C6H4ClN3 in P-1, at 1.5 GPa by HSE06+D3(BJ) -> calculated direct gap E_g,dir 3.682 eV